GGA-PBEsol run on amorphous SiO2 with 4.1 OH per nm², band of the O-H stretch of hydrogen-bonded OH bonded to Si (the 2nd highest in wavenumber of 3 such; one mode per cell) at the reacting site after the step O-H* + SiMe3(OMe) → O-SiMe2(OMe)* + CH4, 1.5 nm² cell (remark: one small patch, and a learned potential made the glass; the product may have lower forms) finished: average length of the stretching bonds = 1.007 Å